Simulation summary

According to r²SCAN+rVV10, RbMgAuSe2 (rubidium magnesium gold selenide) in Cmme, no. 67 has an energy of formation of -1.09 eV per atom.
At the r2SCAN level, intermetallic Sc4Co in I4/m, no. 87 shows an energy of formation of -0.11 eV per atom.